Compound & Symmetry & Functional & Result \\
\hline
Y3Cu2Ga4 & C2/m & r²SCAN & Re εr at 633 nm wavelength -5.3; ε″(633 nm) 14 \\
La3BC2Br2 & Pnma & r²SCAN & 5d orbital population per La atom (occupied states) 1.8; EF-referenced center of mass of the occupied La 5d partial DOS -3.22 eV; 4f orbital population per La atom (occupied states) 0.2; EF-referenced center of mass of the occupied La 4f partial DOS -2.78 eV; 2p orbital population per B atom (occupied states) 2.3; 2p orbital population per C atom (occupied states) 3.2 \\
Sc2NiZnC & P4/mmm & r²SCAN & shortest Ni–C distance 1.84 Å; shortest Sc–C distance 2.26 Å; shortest Sc–Zn distance 2.92 Å \\
Ca3Cu2Si4 & C2/m & r²SCAN & N(EF) 0.36 per eV per atom \\
Cs2CdBr3Cl & Immm & r2SCAN+rVV10 & me* along b 0.38 m_0; electron m* (∥ a) 0.43 m_0; electron m* (∥ c) 0.75 m_0 \\
PtCuZn2 & I4/mmm & r²SCAN & plasma energy ħω_p 7.51 eV; RMS Fermi velocity 10.0 ×10⁵ m/s; ρ0λ product 9.34 ×10⁻¹⁶ Ω m²; lowest Drude plasma frequency 6.66 eV; maximum plasma energy ħω_p 8.99 eV; ρλ product along the best axis 7.08 ×10⁻¹⁶ Ω m² \\
SrYInBr6 & P-31c & r2SCAN+rVV10 & magnitude of CQ(Br) 65.6 MHz; Br NQR frequency ν_NQR (highest line) 37.0 MHz \\
CsCeSnSe3 & P21/m & r2SCAN+rVV10 & Vzz(Cs) -6.59 ×10²¹ V/m²; EFG asymmetry parameter η at the Cs site 0.33; magnitude of CQ(Cs) 0.547 MHz; Cs NQR frequency ν_NQR (highest line) 0.116 MHz; Vzz(Sn) -11.9 ×10²¹ V/m²; EFG asymmetry parameter η at the Sn site 0.15 \\
NaLi2Mn(CO3)(PO4) & P-1 & r2SCAN+U & cell volume per atom 11 A^3/atom \\
CrNi12Al3 & P4/mmm & r²SCAN & logarithmic derivative of the magnetic moment with respect to volume 1.97; incompressibility K 201 GPa \\
FePd2Se2 & Ibam & r²SCAN & K0 94 GPa \\
BN & P-6m2 & r2SCAN + spin-orbit coupling & spin-orbit-induced spin splitting in the valence band 0.00 meV; conduction-band spin splitting Δc 0.00 meV \\
Zn2GaAl5 & Cmcm & r²SCAN & product of resistivity and electron mean free path along the least favourable axis 11.9 ×10⁻¹⁶ Ω m² \\
BaIn2(P2O7)2 & C2/c & r²SCAN & ⟨q_Bader⟩(Ba) 1.72 e; ⟨q_Bader⟩(In) 2.15 e; ⟨q_Bader⟩(P) 3.88 e; ⟨q_Bader⟩(O) -1.54 e \\
Sc4Mn2Zn3C3 & C2/c & r²SCAN & mean Sc Bader volume 10.7 Å³; mean Mn Bader volume 11.9 Å³; mean Zn Bader volume 22.2 Å³; mean C Bader volume 14.2 Å³ \\
ErIr3B2 & P6/mmm & r²SCAN & 11 component of the elastic stiffness tensor in Voigt notation 482 GPa; 12 component of the elastic stiffness tensor in Voigt notation 134 GPa; 13 component of the elastic stiffness tensor in Voigt notation 209 GPa; 33 component of the elastic stiffness tensor in Voigt notation 356 GPa; 44 component of the elastic stiffness tensor in Voigt notation 137 GPa \\
Nb12In3Sb & Pmmm & r²SCAN & Vzz(Sb) 0.53 ×10²¹ V/m²; EFG asymmetry parameter η at the Sb site 0.54; magnitude of CQ(Sb) 6.98 MHz; Sb NQR frequency ν_NQR (highest line) 1.99 MHz \\
Y3Ni3Al & Cmcm & r²SCAN & 11 component of the elastic stiffness tensor in Voigt notation 125 GPa; 12 component of the elastic stiffness tensor in Voigt notation 79.2 GPa; 13 component of the elastic stiffness tensor in Voigt notation 91.3 GPa; 22 component of the elastic stiffness tensor in Voigt notation 110 GPa; 23 component of the elastic stiffness tensor in Voigt notation 69.1 GPa; 33 component of the elastic stiffness tensor in Voigt notation 105 GPa \\
YNi2Zn10 & Fmmm & r²SCAN & reflectance at 450 nm 58 %; reflectance at 550 nm 61 %; reflectance at 633 nm 63 %; reflectance at 650 nm 63 % \\
La3NiGaS7 & P63 & r²SCAN & 5d orbital population per La atom (occupied states) 1.7; 4f orbital population per La atom (occupied states) 0.2; La 4f-band center vs. VBM (occupied states) -1.53 eV; 3d orbital population per Ni atom (occupied states) 8.5; Ni 3d-band center vs. VBM (occupied states) -2.14 eV; 4s orbital population per Ga atom (occupied states) 0.9 \\
Cs2LiNpBr6 & Fm-3m & HSE & calculated minimum vertical gap between the valence and conduction bands 3.71 eV \\
AgCrIO6 & P-31c & r²SCAN & shortest I–O distance 1.90 Å; shortest Cr–O distance 1.94 Å; shortest Ag–O distance 2.38 Å \\
Hf4RhGa & I422 & r²SCAN & shortest Rh–Ga distance 2.65 Å; shortest Hf–Rh distance 2.81 Å \\
Mn3CoB4 & Pm & r²SCAN & mean Mn Bader volume 8.7 Å³; mean Co Bader volume 9.2 Å³; mean B Bader volume 7.5 Å³ \\
LaCoRhGa2 & P21/m & r²SCAN & shortest Co–Ga distance 2.35 Å; shortest Rh–Ga distance 2.52 Å; shortest La–Rh distance 3.13 Å \\
Ca4As2Te & Fd-3m & r2SCAN+rVV10 shifted to the HSE06 gap & direct contribution to the absorption coefficient at 589 nm 0.00 per μm; ideal solar cell efficiency η (thickness L = 0.5 μm, direct absorption) 6.6 % \\
AuHf4N3 & P63/mmc & r²SCAN & mean Au Bader volume 24.9 Å³; mean Hf Bader volume 12.1 Å³; mean N Bader volume 12.1 Å³ \\
Ba4YCo3O12 & Cm & r2SCAN+U & net spin moment 0.2 μ_B/atom \\
SrPdPtSi2 & I-4m2 & r²SCAN & volume-normalized absorption cross section of a small nanosphere in water (400–700 nm) 32 μm²/μm³; volume-normalized absorption cross section of a small nanosphere in water (700–1350 nm) 5.9 μm²/μm³ \\
TlS & R-3m & r2SCAN+rVV10 & N(EF) with SOC 0.07 per eV per atom \\
CoPd3 & P63/mmc & r²SCAN & plasma energy ħω_p 4.73 eV; RMS Fermi velocity 3.41 ×10⁵ m/s; ρ0λ product 9.93 ×10⁻¹⁶ Ω m²; lowest Drude plasma frequency 3.95 eV; maximum plasma energy ħω_p 5.08 eV; ρλ product along the best axis 9.08 ×10⁻¹⁶ Ω m² \\
Li2La2Ti3O10 & I4/mmm & r²SCAN & Pugh's ratio B/G 1.64; compressional wave velocity 6.84 km/s; transverse speed of sound 3.97 km/s; average acoustic velocity 4.40 km/s; θ_Debye 581 K; minimum phonon thermal conductivity 1.6 W/(m K) \\